Within r2SCAN, N7SiV6 (space group R-3m, No. 166) (remark: the magnetic order is undecided) is found to have a magnetic moment per atom of 0.03 μB per atom.
CoSiTe4 (space group P4/mmm, No. 123) was studied in r²SCAN+rVV10, where its magnetic moment per atom equals 0.00 μB per atom.
AlAs5Ga4 (space group I-4, No. 82) was studied in r2SCAN, where its magnetic moment per atom equals 0.00 μB per atom.
Within r2SCAN, AsNb3 (space group P42/n, No. 86) is found to have a magnetic moment per atom of 0.00 μB per atom.
Within r²SCANh, SrBe3O4 (space group P-62c) is found to have a magnetic moment per atom of 0.00 μB per atom.
BiGaS5Ti (space group P-1, No. 2) was studied in r²SCAN+rVV10, where its magnetic moment per atom equals 0.00 μB per atom.
Within r2SCAN, Cu2O3Pb (space group Cmme, No. 67) is found to have a magnetic moment per atom of 0.00 μB per atom.
Zn2TiTe4 (space group P4/mmm) was studied in r²SCAN+rVV10, where its magnetic moment per atom equals 0.10 μB per atom.
Within r2SCAN, GaMn3Zr2 (space group R-3m, No. 166) is found to have a magnetic moment per atom of 0.00 μB per atom.
FeO6Si2Sr (space group Pbcn, No. 60) was studied in r²SCAN+U, where its magnetic moment per atom equals 0.00 μB per atom.
NiZrN2 (space group R-3m) was studied in r2SCAN, where its magnetic moment per atom equals 0.00 μB per atom.
CrO5PtY (space group Pbam, No. 55) was studied in r²SCAN+U, where its magnetic moment per atom equals 0.00 μB per atom.
Within r2SCAN, CsFeMoO5 (space group Cmc21) is found to have a magnetic moment per atom of 0.00 μB per atom.
Li12MnO7 (space group C2, No. 5) was studied in r²SCAN+U, where its magnetic moment per atom equals 0.00 μB per atom.
BaSrTc2O6 (space group P63/mmc) was studied in HSE06, where its magnetic moment per atom equals 0.00 μB per atom.
Within r²SCAN+U, HfO5V2 (space group Cc, No. 9) is found to have a magnetic moment per atom of 0.10 μB per atom.